{"formula": "amorphous 10:1:1 indium-gallium-zinc oxide", "case": "In atom (bonded to 4 O; 3.36 Å from the defect) at interstitial H (charge +1; as a hydroxyl; nearest metals In at 2.5 Å, In at 2.6 Å, In at 2.6 Å, In at 2.8 Å and In at 3.1 Å)", "xc": "r2SCAN", "remark": "not checked against measurements; a learned potential made the glass; includes a lasting rearrangement of the glass; without the cell's charged background, about 0.2 eV higher per unit of positive charge; with the core hole its sign may differ", "initial-state In 1s binding-energy shift (relative to its element's mean in the defect-free film) [eV]": 0.73, "initial-state In 1s binding-energy shift (relative to the same atom without the defect) [eV]": -0.02}
{"formula": "non-crystalline In-Zn oxide of metal composition In:Zn = 2:1", "case": "In atom (neighbours O at 2.05, 2.12, 2.15 and 2.22 Å; H at 1.89 Å; nearest metal In at 3.13 Å; 1.89 Å from the defect) at an O vacancy holding one H (charge +1; as H on metal; the missing O was bonded to 3 In and 1 Zn; nearest metals In at 2.0 Å, Zn at 2.2 Å, In at 2.2 Å, In at 2.7 Å and Zn at 3.3 Å)", "xc": "r2SCAN", "remark": "not checked against measurements; a learned potential made the glass; without the cell's charged background, about 0.2 eV higher per unit of positive charge; with the core hole its sign may differ", "initial-state In 1s binding-energy shift (relative to its element's mean in the defect-free film) [eV]": 0.30, "initial-state In 1s binding-energy shift (relative to the same atom without the defect) [eV]": 0.27}
{"formula": "non-crystalline In-Zn oxide of metal composition In:Zn = 5:1", "case": "In atom (bonded to 5 O; 2.83 Å from the defect) at interstitial H (charge +1; as a hydroxyl; nearest metals Zn at 2.4 Å, In at 2.6 Å, Zn at 2.7 Å, In at 2.7 Å and In at 2.8 Å)", "xc": "r2SCAN", "remark": "not checked against measurements; a learned potential made the glass; without the cell's charged background, about 0.2 eV higher per unit of positive charge; with the core hole its sign may differ", "initial-state In 1s binding-energy shift (relative to its element's mean in the defect-free film) [eV]": 0.44, "initial-state In 1s binding-energy shift (relative to the same atom without the defect) [eV]": 0.03}
{"formula": "amorphous In-Ga-Zn oxide (In:Ga:Zn = 3:2:1)", "case": "In atom (bonded to 5 O; to 6 O without the defect; 3.05 Å from the defect) at an O vacancy holding two H (charge 0; as two H on metals; the missing O was bonded to 2 In, 1 Ga and 1 Zn; nearest metals Zn at 1.7 Å, Ga at 2.0 Å, In at 2.8 Å, In at 2.8 Å and In at 3.2 Å)", "xc": "r2SCAN", "remark": "not checked against measurements; a learned potential made the glass; includes a lasting rearrangement of the glass; with the core hole its sign may differ", "initial-state In 1s binding-energy shift (relative to its element's mean in the defect-free film) [eV]": 0.59, "initial-state In 1s binding-energy shift (relative to the same atom without the defect) [eV]": -0.01}
{"formula": "amorphous 3:1:1 indium-gallium-zinc oxide", "case": "In atom (bonded to 5 O; 3.95 Å from the defect) at an O vacancy (charge +2; the missing O was bonded to 4 In; nearest metals In at 2.2 Å, In at 2.4 Å, In at 2.5 Å, In at 2.8 Å and Zn at 3.3 Å)", "xc": "r2SCAN", "remark": "not checked against measurements; a learned potential made the glass; includes a lasting rearrangement of the glass; without the cell's charged background, about 0.2 eV higher per unit of positive charge; with the core hole its sign may differ", "initial-state In 1s binding-energy shift (relative to its element's mean in the defect-free film) [eV]": 0.50, "initial-state In 1s binding-energy shift (relative to the same atom without the defect) [eV]": 0.03}
{"formula": "non-crystalline In-Ga oxide of metal composition In:Ga = 3:1", "case": "In atom (bonded to 6 O; 2.20 Å from the defect) at an O vacancy (charge +2; the missing O was bonded to 3 In and 1 Ga; nearest metals In at 2.1 Å, In at 2.2 Å, In at 2.6 Å, Ga at 2.6 Å and In at 3.6 Å)", "xc": "r2SCAN", "remark": "not checked against measurements; a learned potential made the glass; without the cell's charged background, about 0.2 eV higher per unit of positive charge; with the core hole its sign may differ", "initial-state In 1s binding-energy shift (relative to its element's mean in the defect-free film) [eV]": -0.41, "initial-state In 1s binding-energy shift (relative to the same atom without the defect) [eV]": -0.11}
{"formula": "non-crystalline In-Ga oxide of metal composition In:Ga = 2:1", "case": "In atom (bonded to 6 O; 2.47 Å from the defect) at an O vacancy (charge 0; the missing O was bonded to 4 In; nearest metals In at 1.8 Å, In at 1.9 Å, In at 2.4 Å, In at 2.5 Å and Ga at 3.5 Å)", "xc": "r2SCAN", "remark": "not checked against measurements; a learned potential made the glass; with the core hole its sign may differ", "initial-state In 1s binding-energy shift (relative to its element's mean in the defect-free film) [eV]": 0.41, "initial-state In 1s binding-energy shift (relative to the same atom without the defect) [eV]": 0.18}
{"formula": "amorphous In-Ga oxide (In:Ga = 1:1)", "case": "In atom (bonded to 5 O; 3.61 Å from the defect) at interstitial H (charge +1; as a hydroxyl; nearest metals In at 2.7 Å, In at 2.7 Å, In at 2.8 Å, Ga at 3.0 Å and Ga at 3.4 Å)", "xc": "r2SCAN", "remark": "not checked against measurements; a learned potential made the glass; without the cell's charged background, about 0.2 eV higher per unit of positive charge; with the core hole its sign may differ", "initial-state In 1s binding-energy shift (relative to its element's mean in the defect-free film) [eV]": 0.46, "initial-state In 1s binding-energy shift (relative to the same atom without the defect) [eV]": 0.09}